## RuNiPd8V2 (C2/m), +1.6% [010] uniaxial strain
PET-OMat-S (machine-learned potential) results
average volume per atom: 14.4 Å³/atom

## Al5As4Sb (R3m)
vdW-DF-cx results
remark: doubtful: it includes the strain energy of another functional's geometry
formation enthalpy: -0.36 eV per atom